DFT results

According to DFT-PBE, In (space group Im-3m, no. 229) has an electronic DOS in a window of about ±0.2 eV centered on the Fermi energy of 0.487 states/eV per atom, an avg. Fermi velocity vF of 14.15 10⁵ m/s, a c11 of 33.78 GPa, a c12 of 34.47 GPa and a c44 of 9.28 GPa.

According to PET-OMat-S (machine-learned potential), Ru2PtNi (space group Cmmm, no. 65) has a softest optical mode frequency at q = 0 (negative if unstable) of 65.93 cm-1.

At the DFT (r2SCAN) level, NiAs-type TiTe shows an electronic DOS in a window of about ±0.2 eV centered on the Fermi energy of 0.601 states/eV per atom.

At the DFT-PBE level, GeSi2 (space group C2/c, no. 15) (ε_biax = -2.4% in the (001) plane) (remark: doubtful) shows an elastic strain energy of 16.20 meV/atom.